DFT results

Q: What does PBEsol+D3(BJ) give for a freestanding sheet of CaCdCl4 (C2/m, No. 12) (layer number N = 1)?
A: The ionization energy is 8.06 eV.

Q: What does LDA give for the (111) surface of antifluorite Mg2Sn (Fm-3m) (3.9 Å film)?
A: The electron affinity is 3.65 eV.